Crystal	Symmetry	Case	Functional	Remark	Result
a Ge dangling bond (backed by two Si and one Ge) near the interface of SiO2 on relaxed Si0.5Ge0.5(001)	-	0.9 Å into the Si0.5Ge0.5 from interface 1, total charge 0, reaction: Ge• + H2S → Ge-SH + H	HISS	one path at one site in one model; the released atom ends up bonded, not free; r2SCAN's zero-point terms may not suit the hybrids; not checked against measurements	energy of the transition state with respect to the neutral dangling bond plus free H$_{2}$S 1.30 eV
indium monoarsenide	F$\bar{4}$3m, No. 216	uniaxial strain ⊥ (100), zero transverse strain	DFT (PBEsol)	not checked against measurements	ideal strength with lateral strains fixed at zero (first peak in true stress) 14.3 GPa; ε$_{eng}$ at peak tensile stress 39 %
a-InGaZnO (In:Ga:Zn = 1:3:2)	-	O atom (bonded to 2 Ga and 1 Zn; 3.45 Å from the defect) at an O vacancy holding one H (charge -1; as H on metal; the missing O was bonded to 2 Ga and 1 Zn; nearest metals Ga at 1.5 Å, Ga at 1.7 Å, Zn at 2.3 Å, Ga at 3.2 Å and Ga at 3.3 Å)	DFT (r2SCAN)	such values missed their lab check; a learned potential made the glass; metals trap two of the electrons, and in HSE06 such forms are almost never as stable as charge +1	¹⁷O quadrupole coupling C_Q (eQV_zz/h) 4.19 MHz; quadrupolar asymmetry 0.36
heavily thallium-doped ZnO (P63mc, 2.78% of the zinc replaced, 1.2×10²¹ dopant atoms/cm³)	-	periodic neutral impurities, r2SCAN lattice of the undoped host, spin-orbit coupling neglected	HSE06 on r2SCAN geometries	not checked against measurements; its carriers are neither clearly free nor bound	VBM shift upon doping, with host-core alignment 0.004 eV; retained spectral weight at the valence band maximum (VBM) 96 %; Tl contribution to the valence band maximum 0.4 %
anatase (titanium(IV) oxide)	-	vacancy on the Ti sublattice (V$_\text{Ti}$), spin-polarized, total moment 2 μB at charge state 0 and 1 μB at charge state -1, not the lowest-energy structure but a metastable one at charge state -1	DFT (r2SCAN)	one charge is never the lowest (negative U); the host also self-traps holes; from an extrapolated curve; such barriers missed their lab check, and real ones can be far lower	classical barrier for hole capture at charge state -1 (configuration-coordinate diagram) 0.01 eV; nonradiative hole capture barrier in the Marcus approximation, charge state -1 before capture 0.00 eV
HCOOH* → COOH* + H* on Mo(110) already carrying 1.8 × 10¹⁴ CH$_{2}$CHCHCH$_{2}$/cm²	-	1.12 nm² surface supercell	harmonic transition-state theory on RPBE//rev-vdW-DF2	the layer has a lower arrangement that the search missed; the barrier may be too high, as the path starts above the reactants' lowest state; any barrier to entering the layer is left out	log10(s$_{r}$) at 300 °C, with s$_{r}$ the reactive sticking coefficient without blocking by the layer -0.6
bare Cu(110) surface	-	ordered monolayer of the phosphonic acid C8H19O3P (R-PO(OH)2 → RPO3H* + ½ H2, R = octyl), 3.19 molecules/nm², 2 per cell	optB88-vdW on rev-vdW-DF2 geometries	not checked against measurements; noisy by about 0.05 eV	Φ$_{bare}$ 4.76 eV
sapphire (aluminium oxide)	-	Ir on the Al site (Ir$_\text{Al}$), charge -3, spin 1/2, about C1 symmetry, nucleus: Ir with 3 O at 1.98 to 2.25 Å, part of the defect and with the most spin	DD-PBE0 on HSE06 geometries	this charge is never the stable one	integrated spin magnetization in the atom's Voronoi volume 0.705 electrons
an extra O atom in amorphous ZrB2	-	mean over cells, most stable site half filled in equilibrium with ideal triplet O2 gas	DFT (r2SCAN)	not checked against measurements; a most stable site has a host atom moved to another place, and a lower one may have been missed; a cell of the glass isn't fully settled; a learned potential made the glass	base-10 logarithm of the gas pressure in bar at 25 °C -132.0; base-10 logarithm of the gas pressure in bar at 100 °C -103.6; base-10 logarithm of the gas pressure in bar at 400 °C -53.2
non-crystalline Ga-Zn oxide of metal composition Ga:Zn = 2:1	-	O atom (of a hydroxyl; neighbours Zn at 2.03 Å (which has 4 O), Ga at 2.04 Å (5 O), Zn at 2.15 Å (4 O); H at 0.970 Å; 0.97 Å from the defect) at interstitial H (charge -1; as a hydroxyl; nearest metals Ga at 2.4 Å, Zn at 2.4 Å, Zn at 2.5 Å, Ga at 3.0 Å and Ga at 3.4 Å)	HSE06 ΔSCF on r2SCAN geometries	a learned potential made the glass; metals trap two of the electrons; includes a lasting rearrangement of the glass; without the cell's charged background, about 0.2 eV higher per unit of positive charge	ΔBE(O 1s) relative to the O mean in the defect-free film 1.88 eV
indium monophosphide	-	native P interstitial (P$_\text{i}$), net spin moment: 0 μB for charge +3, 1 μB for charge +2	DFT (r2SCAN)	one charge is never the lowest (negative U); such energies were too low in their lab check	E$_{em}$ for electron capture at q = +3 (vertical, if radiative) 0.35 eV; vertical photoionization energy for hole emission from charge state +3 0.68 eV
Zr on Ru's site in amorphous Ru50Ti50	-	mean over sites	DFT (r2SCAN)	not checked against measurements; a learned potential made the glass; only 1 site gave a value; sites were chosen for an easy hop of the host's atom	migration barrier into a neighboring Ru vacancy 0.27 eV
amorphous SiO2 with 4.1 OH per nm²	-	band of the O-H stretch of weakly hydrogen-bonded OH bonded to Hf and Si (one mode per cell) at the reacting site after the step (O)2HfCl2* + H2O → (O)2HfCl(OH)* + HCl (earlier: HfCl4 binds at O-H and loses Cl as HCl, then the grafted group loses Cl as HCl to another O-H), 1.5 nm² cell	r2SCAN+rVV10	one small patch, and a learned potential made the glass; the product may have lower forms	average bond length for the stretching mode 0.971 Å; axial component of the bond's Cartesian interatomic force constant 45.1 eV/Å²; H···Cl hydrogen bond distance 2.37 Å
monoclinic hafnium dioxide	P2$_{1}$/c, No. 14	Ca–H defect pair (Ca$_\text{Hf}$–H$_\text{i}$), net spin moment: 1 μB for charge +2, 0 μB for charge +1	HISS	the same atoms are lower as another defect	mass-weighted lattice relaxation ΔQ between the +2 and +1 charge states 3.60 amu^½ Å; largest single-atom relaxation between charge states +2 and +1 0.15 Å
perovskite SrZrO$_{3}$ with 1 Ca substituting for Zr and 1 O vacancy per 8 formula units	-	stress-free P1 cell, most stable ordering found, pseudocubic frame with a ≤ b ≤ c	DFT (LDA)	not checked against measurements	a 4.061 Å; unit-cell dimension b 4.075 Å; c 4.080 Å; unit-cell volume per formula unit (V/Z) 67.51 Å3; mean metal–anion–metal bridging angle between octahedra 153.2 degrees; maximum deviation of the cell angles from 90° 0.7 degrees
cyclo[C(CH$_{2}$)CCCHCH(O)]_ad + O_ad → cyclo[C(CH)CCCHCH(O)]_ad + OH_ad on the (100) surface of Ir	-	-	RPBE//rev-vdW-DF2	-	activation energy relative to the separately adsorbed reactants 1.38 eV
SiH$_{2}$CH$_{3}$ adsorbed on the mixed nickel/silicon-terminated (111) face of NiSi already covered with 1.7 CH$_{2}$CHCH$_{2}$ species per square nanometer	-	1.16 nm² surface supercell	optB88-vdW//rev-vdW-DF2	the same calculation in rev-vdW-DF2 missed its lab check on clean surfaces	energy of formation from CH$_{4}$(g), SiH$_{4}$(g) and H$_{2}$(g) -0.75 eV; ΔE$_{ads}$ relative to the clean surface (positive = weaker adsorption) 0.00 eV
gallium monoarsenide	F$\bar{4}$3m, No. 216	Cu-on-Ga substitution at the As-core perfect 60° dislocation, Burgers vector 1/2⟨110⟩, line along ⟨110⟩, glide plane (111), core structure: glide set, with a 5/7 ring and a single period, one defect per 16.0 Å of line	DFT (r2SCAN)	this method missed its lab check in Si	E$_{b}$ to the dislocation (E$_{b}$ > 0 attractive), E$_{F}$ at midgap, q$_{core}$ = 0, q$_{bulk}$ = -2 0.71 eV; binding energy to the dislocation in charge state +1 (positive = attractive) 1.28 eV; binding energy to the dislocation in charge state 0 (positive = attractive) 1.14 eV; binding energy to the dislocation in charge state -1 (positive = attractive) 0.46 eV; binding energy to the dislocation in charge state -2 (positive = attractive) 0.37 eV
wurtzite GaN	P63mc	Ca on Ga's site next to F on N's site, charge -1, atom: Ca with 1 F at 2.14 Å and 3 N at 2.21 to 2.26 Å, part of the defect	PBEsol ΔSCF on r2SCAN geometries	such values missed their lab check, which had only other elements	Ca 2p core-level binding energy shift relative to substitutional Ca on the Ga site in charge state -1 0.34 eV
first intermediate in the aqueous cleavage of the Si-N bond of Si(NHSiH$_{3}$)(NH$_{2}$)$_{2}$-NHSiH$_{3}$ (a cluster model of silicon nitride) by H$_{3}$PO$_{4}$ with H$_{3}$O⁺	-	3 further explicit waters, etchant at 1 mol/L, its parts already together, associative path; at this point: adduct	B3LYP-D4/C-PCM	-	r(Si–N_leaving) 1.722 Å; internuclear separation R(Si–O) of the new bond 1.702 Å; ∠(new ligand–central atom–leaving group) 118 degrees
non-crystalline In-Zn oxide of metal composition In:Zn = 1:3	-	O atom (bonded to 2 In and 2 Zn; 3.47 Å from the defect) at an O vacancy (charge 0; the missing O was bonded to 3 In and 1 Zn; nearest metals In at 1.8 Å, In at 2.0 Å, Zn at 2.5 Å, In at 2.7 Å and In at 3.5 Å)	DFT (r2SCAN)	not checked against measurements; a learned potential made the glass; it may ionize in a larger cell; with the core hole its sign may differ	O 1s XPS binding energy shift (initial-state approximation) referenced to the mean of all O sites in the defect-free film 0.01 eV; initial-state O 1s core-level binding energy shift relative to the same atom in the defect-free structure -0.04 eV
O on C's site near the interface of nitrided SiO2 on the polar faces of 4H-SiC	-	3.3 Å deep on the 4H-SiC side of interface 1, nitrided SiO$_{2}$/Si-face 4H-SiC(0001)	DFT (r2SCAN)	one site in one model; the same calculation in HSE06 missed its lab check	E(+2/+1) − E$_{V}$ in terms of the 4H-SiC valence band edge 1.48 eV; E(+1/0) − E$_{V}$ in terms of the 4H-SiC valence band edge 1.98 eV
[Ni(NH$_{3}$)$_{4}$(H$_{2}$O)$_{2}$]³⁺ in aqueous solution	-	octahedral, spin multiplicity 2	ωB97M-V/SMD//B3LYP-D4 with no outer waters	-	IAO partial charge of Ni 1.48 e; avg. IAO charge per bound NH3 0.33 e; average intrinsic atomic orbital (IAO) charge per coordinated water molecule 0.10 e; partial charge on the most positive H atom from intrinsic atomic orbital analysis 0.438 e; spin population ρ$_{s}$(Ni) 0.95
SiH$_{3}$CH$_{3}$* → CH$_{3}$* + SiH$_{3}$* on TaSi$_{2}$(10$\bar{1}$2) with Si termination and a N(CH$_{3}$)$_{2}$ precoverage of 3.9 per nm²	-	1.53 nm² surface supercell	r2SCAN+rVV10//rev-vdW-DF2	the same calculation in rev-vdW-DF2 missed its lab check on clean surfaces' barriers; an adsorbed state may be short-lived; the layer rearranges into a higher form than its reference, and a lower one may exist; only an estimate, as no saddle converged	energy barrier for the surface reaction from the adsorbed initial state 2.23 eV
amorphous In-Ga-Zn oxide (In:Ga:Zn = 1:4:1)	-	Zn atom (bonded to 4 O; 3.58 Å from the defect) at an O vacancy holding one H (charge +1; as H on metal; the missing O was bonded to 1 In, 1 Ga and 1 Zn; nearest metals Ga at 1.9 Å, In at 2.1 Å, Zn at 2.2 Å, Ga at 3.5 Å and Zn at 3.6 Å)	LAK on r2SCAN geometries	such values missed their lab check; a learned potential made the glass; the sign means little, as η is near 1	⁶⁷Zn NQCC (C_Q) -22.0 MHz
hafnium(IV) silicate	I4$_{1}$/amd, No. 141	Al–P defect pair (Al$_\text{Si}$–P$_\text{Si}$), charge -1, spin 1/2, about C1 symmetry, nucleus: Si with 4 O at 1.62 to 1.63 Å, 5.5 Å from the atom with the most spin	PBEsol on HSE06 geometries	this charge is never the stable one	integrated spin magnetization in the atom's Voronoi volume 0.001 electrons
a-InGaZnO (In:Ga:Zn = 5:1:3)	-	O atom (bonded to 3 In and 1 Ga at 1.88 to 2.42 Å), quenched structure 5, no defects	DFT (r2SCAN)	such values missed their lab check; a learned potential made the glass	¹⁷O quadrupole coupling C_Q (eQV_zz/h) 2.85 MHz; quadrupolar asymmetry 0.79
dinickel silicide	Pnma, No. 62	freestanding 0.57-nm-diameter nanowire oriented along the [010] direction, wire stoichiometry Ni$_{6}$Si$_{3}$, 9 atoms in the 1D unit cell	PBEsol on rescaled r2SCAN geometries	functionals differ widely on its moments	maximum magnetic moment per atomic site 0.00 Bohr magnetons
O vacancy in the vicinity of the a-In$_{2}$O$_{3}$/a-HfO$_{2}$ interface	-	0.6 Å deep in the a-In$_{2}$O$_{3}$ layer measured from interface 1, bonded to 1 Hf and 2 In	hybrid DFT (HSE06)	one site in one model	net spin moment, q = 0 0.00 Bohr magnetons; minimum indium–indium separation across the vacancy in the 0 charge state 2.84 Å
TaN	Fm-3m	free-standing 0.61 nm diameter [100] nanowire, 12 atoms per repeat, as Ta6N6	RPBE on rescaled r2SCAN geometries	not checked against measurements; partly reconstructed from the ideal cut	E − E$_{bulk}$ per atom at 0 K 0.497 eV/atom; surface excess energy based on nominal area at 0 K 1.12 J/m^2
Zn diffusion along the (21-31) twin boundary in hcp Ru	-	-	RPBE	the same calculation in r2SCAN missed its lab check	relative energy of substitutional Zn, referenced to the most stable Zn state there 0.00 eV; relative energy of the substitutional Zn–vacancy pair on Ru sites, referenced to the most stable Zn state there 0.84 eV; interstitial or interstitialcy Zn defect energy, with the most stable Zn state there as zero 1.19 eV
the reaction SiH2I2* → SiHI2* + H* on Si-terminated C54-TiSi2(111) precovered with 15.4 F per nm²	-	1.36 nm² cell	harmonic transition-state theory on r2SCAN+rVV10//rev-vdW-DF2	the same calculation in rev-vdW-DF2 missed its lab check on clean surfaces' barriers; the layer has a lower arrangement that the search missed; the surface itself rearranges; counts from the reactant's rearranged layer; the top may be too high, as its layer is in a higher form than the reactant's; may include a further rebuilding of the surface	log10(s$_{r}$) at 300 °C, with s$_{r}$ the reactive sticking coefficient without blocking by the layer -10.9